DFT results

Q: What does HSE06 give for RbAg2ZnF5 (space group Immm)?
A: The computed minimum direct energy gap is 3.58 eV and the computed band gap with SOC is 3.40 eV.

Task: estimate the r2SCAN+rVV10 result for Sn2Sb2Te5 (space group P-3m1).
Answer: imaginary dielectric function ε2 (interband only) at 3 eV 12 and imaginary dielectric function ε2 (interband only) at 5 eV 4.8

Q: What does r2SCAN+rVV10 give for Rb4Au2AsP (space group Amm2)?
A: The effective mass of electrons is 0.35 m_e.

Q: What does r²SCAN give for Ti4RuZn3 (space group P4/mmm)?
A: The avg. Bader vol. (Ti) is 11.1 Å³, the avg. Bader vol. (Ru) is 21.0 Å³ and the avg. Bader vol. (Zn) is 18.2 Å³.

Q: What does r²SCAN give for ErBe13 (space group Fm-3c) (remark: 4f levels left out)?
A: The computed bandgap is 0.00 eV.

Task: estimate the r2SCAN+U result for Sr3CaCu2O6 (space group Cm).
Answer: avg. Bader vol. (Sr) 16.0 Å³, avg. Bader vol. (Ca) 12.1 Å³, avg. Bader vol. (Cu) 11.9 Å³ and avg. Bader vol. (O) 14.0 Å³

Task: estimate the r2SCAN+rVV10 result for Rb2TlInCl4 (space group P2/m).
Answer: mh* along b 4.2 m_e, hole effective mass mh* at 4° to the [10−1] axis 5.2 m_e and hole effective mass mh* at 3° to the [101] axis 6.5 m_e

Task: estimate the r²SCAN result for FePd5 (space group P-62m).
Answer: width of the hyperbolic frequency range 0.00 eV and average interband contribution to Im(ε) in the 800–2500 nm range 55

Q: What does r2SCAN+rVV10 give for NaTlCeCl6 (space group P-31c)?
A: The average partial charge on sodium by Bader partitioning is 0.88 e, the average partial charge on thallium by Bader partitioning is 0.81 e, the average partial charge on cerium by Bader partitioning is 2.21 e and the average partial charge on chlorine by Bader partitioning is -0.65 e.

Q: What does r2SCAN+U give for Sr3Cr2O6 (space group I4/mmm)?
A: The avg. Bader vol. (Sr) is 16.1 Å³, the avg. Bader vol. (Cr) is 8.9 Å³ and the avg. Bader vol. (O) is 14.0 Å³.

Task: estimate the r2SCAN+rVV10 result for Sb2Te (space group Cmcm).
Answer: Sb 5s PDOS per atom integrated over occupied states 1.8, occupied Sb 5s band center relative to the Fermi level -9.17 eV, Sb 5p PDOS per atom integrated over occupied states 3.1, occupied Sb 5p band center relative to the Fermi level -3.29 eV, Te 5s PDOS per atom integrated over occupied states 1.9 and occupied Te 5s band center relative to the Fermi level -11.56 eV

Task: estimate the r2SCAN+rVV10 result for C13H17NO3 (space group P-1).
Answer: single-crystal elastic constant C45 3.9 GPa, single-crystal elastic constant C46 2.3 GPa and single-crystal elastic constant C56 4.3 GPa

Task: estimate the r2SCAN+rVV10 shifted to the HSE06 gap result for InAlSe2 (space group Cm).
Answer: computed onset–gap separation (E_onset − E_gap) 0.30 eV, photon energy at which the direct absorption coefficient reaches 10 μm⁻¹ 1.96 eV, linear absorption coefficient (direct transitions, 589 nm) 11 per μm and ideal solar cell efficiency for a 0.5 μm thick absorber with direct absorption only 24.5 %

Q: What does HSE06 give for K2CoH5 (space group P4/mmm)?
A: The computed bandgap is 3.26 eV.

Task: estimate the r2SCAN+rVV10 result for the 119Sn Mössbauer spectrum of CoSn3Te (space group P21).
Answer: average isomer shift relative to CaSnO3 or SnO2 2.43 mm/s

Q: What does r²SCAN give for Y5Cu4Au (space group P4/mmm)?
A: The formation energy from the elements is -0.36 eV atom⁻¹.